When the Hf3MnIr2 (110) surface (P4/mmm) (film thickness 6.9 Å) is calculated with r2SCAN, the near-Fermi-level density of states (DOS, window half-width ≈ 0.2 eV) is 0.526 states/eV per atom, the spin polarization near the Fermi level is -19.35 % and the maximum atom-resolved spin moment is 3.996 μ_B. When the LuCu2Si2 (100) surface (I4/mmm) (film thickness 5.8 Å) is calculated with HSE06 (remark: doubtful), the near-Fermi-level density of states (DOS, window half-width ≈ 0.2 eV) is 0.330 states/eV per atom. We ran r2SCAN on Sn_P in LiPVO4F (P-1) (1 of 4 replaced) and found that its computed widest band gap in the vicinity of the Fermi level is 1.108 eV. We ran HSE06 on ZrUS2Se2 (Pmn21) (remark: doubtful: it includes the strain energy of another functional's geometry) and found that its enthalpy of mixing ΔH_mix from the Pnma end members USSe and ZrSSe is 21.75 meV/atom. We ran PBEsol on Fe_Pd (next to 4 Pd, 3 Zn and 4 Zr) in Zr2Pd4ZnAl (P-3m1) (1 of 16 replaced) and found that its near-Fermi-level density of states (DOS, window half-width ≈ 0.4 eV) is 0.589 states/eV per atom. When the NbPtAu (001) surface (Cmcm) (film thickness 11.6 Å) is calculated with optB88-vdW, the workfunction is 4.77 eV. When BaSrScTiO6 (F-43m) is calculated with AM05, the average volume per atom is 13.1 Å^3/atom. We ran HSE06 on MnCd7As16 (C2) (far configuration) and found that its shortest Mn–Mn distance is 5.257 angstrom. When the (001) surface of pyrite PdN2 (Pa-3) (7.3 Å film) is calculated with PBEsol, the nearest-neighbor distance averaged over all atoms is 1.495 angstrom, the z_max − z_min of the slab's atomic positions is 5.984 angstrom and the minimum atomic pair distance r_min is 1.221 angstrom. We ran r2SCAN on Ag4Cu2Al7In (Cm) (middle pair) and found that its shortest In–In distance is 4.135 angstrom. We ran r2SCAN on Sn_Al (site 2 of 5) in RuPt2Ni2Al5 (P4mm) (Sn doping level: 20%) and found that its near-Fermi-level density of states (DOS, window half-width ≈ 0.4 eV) is 0.378 states/eV per atom. When Hf4N (Cmmm) is calculated with HSE06 (remark: doubtful: it includes the strain energy of another functional's geometry), the ΔH_f is -0.78 eV per atom. We ran PBEsol on the Cs5CuBi2 (11-20) surface (R-3m) (film thickness 16.1 Å) and found that its surface energy is 0.24 J m-2. When In2Al2As3Sb (Amm2) is calculated with PET-MAD-S 1.6+D3(BJ) (machine-learned potential), the ΔH_f is -0.38 eV per atom. When Ag_Pb (site 2 of 3) in Pb3TiO5 (P21) (Ag doping level: 8.33%) is calculated with HSE06, the computed widest band gap in the vicinity of the Fermi level is 2.077 eV, the computed E_gap (HOMO-LUMO) is 1.497 eV, the net spin magnetisation per cell is 1 μ_B and the maximum atom-resolved spin moment is 0.481 μ_B. We ran r²SCAN+D3(BJ) on neutral Mg_Au in MgSc2Au (P4/mmm) (32-atom supercell, elemental reference states) and found that its formation energy is 1.91 eV. We ran r2SCAN on a (11-20) surface slab of Ba2MgAu6Al (thickness t ≈ 10 Å (ordered-cell indices), Ag substitution at the outermost Au sites) and found that its workfunction is 3.72 eV. When Pb_In in Pd7In (Fm-3m) (1 of 4 replaced) is calculated with r²SCAN-L, the near-Fermi-level density of states (DOS, window half-width ≈ 0.4 eV) is 1.185 states/eV per atom. We ran SCAN on neutral Ni_Nb in Nb2Ni3Si (R-3m) (24 atoms/cell) and found that its near-Fermi-level density of states (DOS, window half-width ≈ 0.4 eV) is 0.946 states/eV per atom. When the SrPdTe (11-20) surface (P-6m2) (film thickness 9.2 Å) is calculated with r²SCAN+SOC (remark: doubtful: it includes the strain energy of another functional's geometry), the surface energy is 0.69 J m-2. We ran r2SCAN on Si_Al in In2GaAlAs4 (R3m) (1 of 4 replaced) (remark: doubtful) and found that its substitution energy is 1.93 eV. When a freestanding sheet of 12H-CdI2 (P-3m1) (3 layers thick) is calculated with HSEsol, the electron affinity is 3.77 eV. When ZnSe (C222) is calculated with PBEsol, the 50th-percentile optical transition energy is 4.302 eV. When the Ti3VAl2N2 (11-20) surface (P3m1) (film thickness 5.9 Å) is calculated with PBEsol, the workfunction is 3.46 eV. We ran r2SCAN on ScCoC2 (P4/nmm) and found that its cell parameter a is 3.339 angstrom, its c-axis length is 7.173 angstrom, its D_calc is 5.313 g/cm3, its nearest-neighbor distance averaged over all atoms is 1.754 angstrom and its minimum atomic pair distance r_min is 1.412 angstrom. In the lab, ScCoC2 (P4/nmm) shows a = 3.334, c = 7.292 Å (PbFCl-type or UCoC2-type structure). We ran HSEsol on Ni6Au2Sn7Pb5 (Pm) (remark: doubtful: it includes the strain energy of another functional's geometry) and found that its enthalpy of mixing ΔH_mix from the R-3m end members Ni3AuSn6 and Ni3AuPb6 is 17.92 meV/atom. When SnGe4Si (I-4m2) is calculated with PBEsol (remark: without LO-TO splitting), the highest Γ-point phonon frequency is 370 cm^-1. We ran HSE06 on S_N (6-fold site) in Sr2BN2F (Pnma) (1 of 16 replaced) and found that its computed widest band gap in the vicinity of the Fermi level is 1.715 eV, its computed E_gap (HOMO-LUMO) is 1.715 eV, its net spin magnetisation per cell is 1 μ_B and its maximum atom-resolved spin moment is 0.090 μ_B. When SrCo3Rh2P2 (Cm) is calculated with r2SCAN, the avg. NN distance (Rh) is 2.275 angstrom and the avg. NN distance (Co) is 2.211 angstrom. We ran HSE06 on the Cs2CuAuI6 (100) surface (I4/mmm) (film thickness 8.1 Å) and found that its computed band gap is 1.83 eV. When the InGa4As5 (100) surface (I-4m2) (film thickness 6.1 Å) is calculated with r2SCAN, the computed band gap is 0.40 eV. Experiment gives Ga0.8In0.2As (alloy, F-43m) a band gap of 1.13 eV (film, 300 K, direct; epitaxial single crystal on (100) GaAs, n = 1e17-1e18 cm-3, electroreflectance). We ran r2SCAN on neutral v_Ni in ScNi4Cu (F-43m) (24 atoms/cell) and found that its spin polarization near the Fermi level is -36.46 %, its net spin magnetisation per cell is 4.831 μ_B and its maximum atom-resolved spin moment is 0.454 μ_B.